Calculated properties

Q: What does PBEsol+U give for RuSnCrO₆ (P4₂nm)?
A: The effective e33 along the optimum direction is 0.31 C/m2, the highest longitudinal piezoelectric charge constant d is 1.1 pC/N, the maximum shear piezoelectric response d_shear is 2.2 pC/N, the magnitude of dh is 1.3 pC/N, the highest longitudinal piezoelectric coefficient g is 5.9 mV m/N and the square of the maximum thickness-mode electromechanical coupling factor is 0.2 %.

Task: estimate the r²SCAN+rVV10 and r²SCAN result for aluminium thiophosphate (I222).
Answer: effective e33 along the optimum direction 0.04 C/m2, magnitude of dh 0.0 pC/N, square of the maximum thickness-mode electromechanical coupling factor 0.2 %, maximum thickness-shear electromechanical coupling coefficient k² 1.3 %, maximum effective transverse piezoelectric stress constant of a clamped thin film 0.12 C/m2 and highest figure of merit for piezoelectric energy harvesting 0.43 GPa

Task: estimate the r²SCAN+rVV10 and r²SCAN result for AgP3Se6 (C2).
Answer: effective e33 along the optimum direction 2.28 C/m2, highest longitudinal piezoelectric charge constant d 79.5 pC/N, maximum shear piezoelectric response d_shear 130 pC/N, magnitude of dh 41.5 pC/N, highest longitudinal piezoelectric coefficient g 170 mV m/N and square of the maximum thickness-mode electromechanical coupling factor 31.5 %

Q: What does r²SCAN give for aluminium monoxycarbide (P-4m2)?
A: The effective e33 along the optimum direction is 0.36 C/m2, the highest longitudinal piezoelectric charge constant d is 1.3 pC/N, the maximum shear piezoelectric response d_shear is 4.3 pC/N, the magnitude of dh is 0.0 pC/N, the highest longitudinal piezoelectric coefficient g is 13.3 mV m/N and the square of the maximum thickness-mode electromechanical coupling factor is 0.4 %.

Task: estimate the r²SCAN result for Ga₂CuAsSe₂ (Cmc2₁).
Answer: effective e33 along the optimum direction 0.58 C/m2, highest longitudinal piezoelectric charge constant d 4.8 pC/N, maximum shear piezoelectric response d_shear 7.9 pC/N, magnitude of dh 3.3 pC/N, highest longitudinal piezoelectric coefficient g 30.2 mV m/N and square of the maximum thickness-mode electromechanical coupling factor 1.6 %

Q: What does r²SCAN give for SnZrO₄ (I-4m2)?
A: The effective e33 along the optimum direction is 0.12 C/m2, the highest longitudinal piezoelectric charge constant d is 0.6 pC/N, the maximum shear piezoelectric response d_shear is 2.6 pC/N, the magnitude of dh is 0.0 pC/N, the highest longitudinal piezoelectric coefficient g is 6.6 mV m/N and the square of the maximum thickness-mode electromechanical coupling factor is 0.1 %.

Q: What does r²SCAN+rVV10 and r²SCAN give for FeTa2S6 (Cm)?
A: The effective e33 along the optimum direction is 0.58 C/m2, the highest longitudinal piezoelectric charge constant d is 4.9 pC/N, the maximum shear piezoelectric response d_shear is 9.8 pC/N, the magnitude of dh is 1.7 pC/N, the highest longitudinal piezoelectric coefficient g is 29.7 mV m/N and the square of the maximum thickness-mode electromechanical coupling factor is 1.1 %.

Task: estimate the r²SCAN+U and HSE06 result for V₂HfSr₃O₉ (C2).
Answer: effective e33 along the optimum direction 2.58 C/m2, highest longitudinal piezoelectric charge constant d 9.8 pC/N, maximum shear piezoelectric response d_shear 18.9 pC/N, magnitude of dh 6.3 pC/N, highest longitudinal piezoelectric coefficient g 19.1 mV m/N and square of the maximum thickness-mode electromechanical coupling factor 4.1 %

Q: What does r²SCAN+U and HSE06 give for Al₉CrO₁₈B₂ (P1)?
A: The effective e33 along the optimum direction is 0.14 C/m2, the highest longitudinal piezoelectric charge constant d is 0.9 pC/N, the maximum shear piezoelectric response d_shear is 1.9 pC/N, the magnitude of dh is 0.0 pC/N, the highest longitudinal piezoelectric coefficient g is 15.2 mV m/N and the square of the maximum thickness-mode electromechanical coupling factor is 0.1 %.

Task: estimate the r²SCAN and HSE06 result for InNiLa₃S₇ (P6₃).
Answer: effective e33 along the optimum direction 1.00 C/m2, highest longitudinal piezoelectric charge constant d 20.5 pC/N, maximum shear piezoelectric response d_shear 21.7 pC/N, magnitude of dh 5.9 pC/N, highest longitudinal piezoelectric coefficient g 118 mV m/N and square of the maximum thickness-mode electromechanical coupling factor 7.7 %

Q: What does r²SCAN give for molybdenum dinitride (P-6m2)?
A: The effective e33 along the optimum direction is 0.91 C/m2, the highest longitudinal piezoelectric charge constant d is 2.5 pC/N, the maximum shear piezoelectric response d_shear is 5.0 pC/N, the magnitude of dh is 0.0 pC/N, the highest longitudinal piezoelectric coefficient g is 17.3 mV m/N and the square of the maximum thickness-mode electromechanical coupling factor is 1.1 %.

Q: What does r²SCAN+rVV10 and r²SCAN give for AsOF (Cc)?
A: The effective e33 along the optimum direction is 0.83 C/m2, the highest longitudinal piezoelectric charge constant d is 36.7 pC/N, the magnitude of dh is 14.8 pC/N, the highest longitudinal piezoelectric coefficient g is 500 mV m/N, the square of the maximum thickness-mode electromechanical coupling factor is 27.8 % and the maximum thickness-shear electromechanical coupling coefficient k² is 17.0 %.

Q: What does r²SCAN give for TaNd₃O₇ (C222₁)?
A: The effective e33 along the optimum direction is 0.15 C/m2, the highest longitudinal piezoelectric charge constant d is 0.9 pC/N, the maximum shear piezoelectric response d_shear is 3.3 pC/N, the magnitude of dh is 0.0 pC/N, the highest longitudinal piezoelectric coefficient g is 4.1 mV m/N and the square of the maximum thickness-mode electromechanical coupling factor is 0.0 %.

Task: estimate the PBEsol+U result for Nb₃MgO₈ (Cm).
Answer: effective e33 along the optimum direction 0.62 C/m2, highest longitudinal piezoelectric charge constant d 8.2 pC/N, maximum shear piezoelectric response d_shear 19.5 pC/N, magnitude of dh 1.5 pC/N, highest longitudinal piezoelectric coefficient g 24.0 mV m/N and square of the maximum thickness-mode electromechanical coupling factor 0.8 %

Q: What does r²SCAN give for SnZn₂S₄ (I-42m)?
A: The effective e33 along the optimum direction is 0.19 C/m2, the highest longitudinal piezoelectric charge constant d is 2.6 pC/N, the maximum shear piezoelectric response d_shear is 6.5 pC/N, the magnitude of dh is 0.0 pC/N, the highest longitudinal piezoelectric coefficient g is 34.0 mV m/N and the square of the maximum thickness-mode electromechanical coupling factor is 0.5 %.

Q: What does r²SCAN give for magnesium germanium nitride (I-42d)?
A: The effective e33 along the optimum direction is 0.71 C/m2, the highest longitudinal piezoelectric charge constant d is 2.8 pC/N, the maximum shear piezoelectric response d_shear is 8.1 pC/N, the magnitude of dh is 0.0 pC/N, the highest longitudinal piezoelectric coefficient g is 35.1 mV m/N and the square of the maximum thickness-mode electromechanical coupling factor is 1.9 %.

Q: What does r²SCAN+rVV10 and r²SCAN give for Ag₂GeTeS₂ (Imm2)?
A: The effective e33 along the optimum direction is 0.40 C/m2, the highest longitudinal piezoelectric charge constant d is 9.1 pC/N, the maximum shear piezoelectric response d_shear is 16.0 pC/N, the magnitude of dh is 1.4 pC/N, the highest longitudinal piezoelectric coefficient g is 87.8 mV m/N and the square of the maximum thickness-mode electromechanical coupling factor is 1.9 %.

Q: What does r²SCAN+rVV10 and r²SCAN give for KB₅O₆(OH)₄·2H₂O (Aea2)?
A: The effective e33 along the optimum direction is 0.07 C/m2, the highest longitudinal piezoelectric charge constant d is 6.1 pC/N, the maximum shear piezoelectric response d_shear is 10.3 pC/N, the magnitude of dh is 0.6 pC/N, the highest longitudinal piezoelectric coefficient g is 177 mV m/N and the square of the maximum thickness-mode electromechanical coupling factor is 0.3 %.

Q: What does r²SCAN+rVV10 and r²SCAN give for SnP2Se6 (R3)?
A: The effective e33 along the optimum direction is 0.10 C/m2, the highest longitudinal piezoelectric charge constant d is 2.0 pC/N, the maximum shear piezoelectric response d_shear is 14.2 pC/N, the magnitude of dh is 0.7 pC/N, the highest longitudinal piezoelectric coefficient g is 18.7 mV m/N and the square of the maximum thickness-mode electromechanical coupling factor is 0.1 %.

Q: What does r²SCAN+rVV10 and r²SCAN give for SrLaPS (R3m)?
A: The effective e33 along the optimum direction is 0.28 C/m2, the highest longitudinal piezoelectric charge constant d is 2.4 pC/N, the maximum shear piezoelectric response d_shear is 4.9 pC/N, the magnitude of dh is 0.1 pC/N, the highest longitudinal piezoelectric coefficient g is 14.1 mV m/N and the square of the maximum thickness-mode electromechanical coupling factor is 0.3 %.

Task: estimate the r²SCAN result for Ga₂Zn₃Se₆ (R3).
Answer: effective e33 along the optimum direction 0.11 C/m2, highest longitudinal piezoelectric charge constant d 1.6 pC/N, maximum shear piezoelectric response d_shear 2.6 pC/N, magnitude of dh 1.9 pC/N, highest longitudinal piezoelectric coefficient g 18.7 mV m/N and square of the maximum thickness-mode electromechanical coupling factor 0.2 %

Q: What does r²SCAN+rVV10 and r²SCAN give for MoTeS (R3m)?
A: The effective e33 along the optimum direction is 0.63 C/m2, the highest longitudinal piezoelectric charge constant d is 11.4 pC/N, the maximum shear piezoelectric response d_shear is 12.0 pC/N, the magnitude of dh is 10.5 pC/N, the highest longitudinal piezoelectric coefficient g is 149 mV m/N and the square of the maximum thickness-mode electromechanical coupling factor is 8.1 %.

Q: What does r²SCAN+rVV10 and r²SCAN give for InPSe₃S (P1)?
A: The effective e33 along the optimum direction is 0.18 C/m2, the highest longitudinal piezoelectric charge constant d is 4.9 pC/N, the maximum shear piezoelectric response d_shear is 15.2 pC/N, the magnitude of dh is 2.3 pC/N, the highest longitudinal piezoelectric coefficient g is 58.5 mV m/N and the square of the maximum thickness-mode electromechanical coupling factor is 0.7 %.

Q: What does r²SCAN+rVV10 and r²SCAN give for BiSbTeSe2 (R3m)?
A: The effective e33 along the optimum direction is 0.66 C/m2, the highest longitudinal piezoelectric charge constant d is 20.4 pC/N, the maximum shear piezoelectric response d_shear is 35.3 pC/N, the magnitude of dh is 16.0 pC/N, the highest longitudinal piezoelectric coefficient g is 112 mV m/N and the square of the maximum thickness-mode electromechanical coupling factor is 6.3 %.